Computed values

Crystal & Symmetry & Case & Method & Result \\
\hline
Sr₂LaN₂Cl & P3̄m1 & - & HSE06 & theoretical band gap Eg 2.02 eV \\
BaTaO₃ & Pm3̄m & species: O2 & r²SCAN & energy release (−ΔE) on reactive uptake of O₂ 9.13 eV per molecule; O₂ uptake by weight in the first reaction step 2.0 % \\
CaYCdIn & F-43m & - & r²SCAN & formation energy per atom -0.51 eV/atom \\
NaAcRh4 & F-43m & - & linear response in PBEsol & total EPC strength 3.12 \\